Q: What does r2SCAN+rVV10 give for the reaction Mo(CO)6 → Mo(CO)5* + CO on chlorinated monoclinic HfO2(-111) surface with 2.3 terminal and 6.9 bridging Cl atoms per nm² (1.31 nm² cell) (remark: includes the strain of a crowded layer)?
A: The Mo–Cl bond length of the newly formed bond in the product is 2.65 angstrom.